Calculated properties

Ba₂Pt₂Ga₂SnPbGe₂ in C2 was studied in hybrid DFT (HSE06), where its formation energy per atom equals -0.69 eV atom⁻¹.